a-InGaZnO (In:Ga:Zn = 5:1:3) with one O atom replaced by N, average over sites
functional: HSE06 (relaxed in HSE06)
remark: a learned potential made the glass; not checked against measurements, and a related check on crystals missed; the RPA puts such levels lower in energy
(+/−) defect level below the bottom of the conduction band: 0.58 eV